Computed values

When a substrate-free TiO$_2$ film (tetragonal rutile, P42/mnm) with (100) orientation and 6 layers of cations (bare) is calculated with r2SCAN+rVV10 (remark: not checked against measurements; these methods wrongly put other TiO2 phases below rutile), the total energy referenced to the bulk rutile structure (space group P42/mnm) is 327.5 meV per cation.